First-principles data

- Al(NMe2)3 adsorbed on hydroxylated anatase TiO2(001), with 4.7 terminal OH per nm², coverage 0.78 per nm², reacted: AlC6H20N3 (with H2 from the surface, on O): ωB97M-V//r2SCAN+rVV10 (remark: not checked against measurements; the real surface's reconstruction is left out; counts from the monomer, though the vapour can be largely dimers; other products may be lower) reactive adsorption energy from the gas (negative if exothermic) -3.48 eV
- hydrogen-doped β-Ga<sub>2</sub>O<sub>3</sub> (C2/m) at a doping level of 6.3×10²⁰ cm⁻³ (1.11% of the oxygen sites), neutral impurity under periodic boundary conditions, site surrounded by 3 Ga (1 being tetrahedral), site-symmetry group m (C<sub>s</sub>), cell held at the undoped r2SCAN lattice, without spin-orbit coupling: r2SCAN meta-GGA (remark: not checked against measurements; another form is close in energy, and other methods may prefer it) Fermi energy referenced to the CBM (RBA, dopant-free host, same electron density) 0.838 eV, density of states at E<sub>F</sub> with the host bands unperturbed and E<sub>F</sub> shifted to give the same electron concentration 1.4e+21 per eV per cm³
- gas-phase bond fission of GeF<sub>3</sub>Cl yielding GeF<sub>3</sub> + Cl: ωB97M-V//ωB97X-D3(BJ) (remark: not checked against measurements) bond dissociation energy (BDE) at 0 K 3.96 eV
- reaction Ru(Me-amd)2(CO)2* → Ru(Me-amd)(CO)2* + Me-amd* on Ru(0001) precovered with 10.1 H per nm², 1.59 nm² cell, Me-amd: N,N'-dimethylacetamidinate: optB88-vdW//rev-vdW-DF2 (remark: the same calculation in rev-vdW-DF2 missed its lab check on clean surfaces' barriers; the search may have missed a lower arrangement of the layer; DFT didn't follow the whole path; the clean surface's value is doubtful) coverage-induced shift of the transition-state energy from its clean-surface value, both relative to the gas phase 0.70 eV